Calculated properties

Formula  Space group  Functional  Result
Y3BiO7  P-1  r²SCAN shifted to the HSE06 gap  589 nm index of refraction with vibration direction nearly normal to (001) 2.07; refractive index at 589 nm for light polarized at 31° to a 2.11; RI at 589 nm (vibration direction 22° from b) 2.16
TlNaCsSb  R3m, no. 160  r²SCAN shifted to the HSE06 gap+SOC  ordinary-ray index of refraction at a wavelength of 589 nm 3.84; refractive index for 589 nm light polarised parallel to the c-axis 3.05
Cs2(HTe)(SeH)  Pm  r²SCAN+rVV10 shifted to the HSE06 gap  refractive index at 589 nm for light polarized at 45° to a 1.87; n (λ = 589 nm, E at 27° to c) 1.89; refractive index nb at 589 nm 1.89
C26H30Co2N16O6  P-1  r²SCAN+rVV10 shifted to the HSE06 gap  n (λ = 589 nm, E at 47° to c) 1.84; refractive index at 589 nm for light polarized at 20° to a 1.89; RI at 589 nm (vibration direction 16° from b) 2.41
BiPbFrCl6  P312, no. 149  r²SCAN shifted to the HSE06 gap+SOC  ordinary-ray index of refraction at a wavelength of 589 nm 1.94; refractive index for 589 nm light polarised parallel to the c-axis 1.92
W2Cr3Mn3O16  P1, no. 1  r²SCAN+U shifted to the HSE06 gap  n (λ = 589 nm, E at 11° to c) 2.53; RI at 589 nm (vibration direction 50° from b) 2.71; refractive index at 589 nm for light polarized at 23° to a 2.79
C16H13ClO2  P21, no. 4  r²SCAN+rVV10 shifted to the HSE06 gap  refractive index nb at 589 nm 1.68; n (λ = 589 nm, E at 8° to c) 1.97; refractive index nearly perpendicular to (100) at a wavelength of 589 nm 2.34
RbNa2TlI4  P2/m  r²SCAN+rVV10 shifted to the HSE06 gap  refractive index at 589 nm for light polarized at 3° to a 2.01; refractive index nb at 589 nm 2.01; 589 nm index of refraction with vibration direction nearly normal to (001) 2.07